Pd<sub>2</sub>TaP<sub>2</sub> (P-3m1, #164) by DFT (LDA) => mean atomic volume 15.2 Å³/atom
BTe (Fmm2, #42) by DFT (r2SCAN) => calculated direct band gap 2.743 eV
InNa<sub>2</sub>SbI<sub>6</sub> (R3, #146) by hybrid DFT (HSE06) => calculated direct band gap 1.882 eV
antiperovskite Ca<sub>3</sub>NBi (Pm-3m, #221) by WC => calculated energy gap 0.33 eV